We ran HSE06 on a neutral vacant Fe site in double perovskite FeCa2SbO6 (relative to the pure elements, supercell of 40 atoms) (remark: not the ground state) and found that its E_f is 9.74 eV.